At the HSE06 on r²SCAN geometries level, a Zn atom (bonded to 4 O at 1.88 to 2.17 Å) in a-InGaZnO4 obtained at a quenching rate of 270 K ps⁻¹ (defect-free, quenched sample 1) (remark: such values missed their lab check; a learned potential made the glass; the sign means little, as η is near 1) shows a ⁶⁷Zn quadrupolar coupling constant C_Q of 39.4 MHz.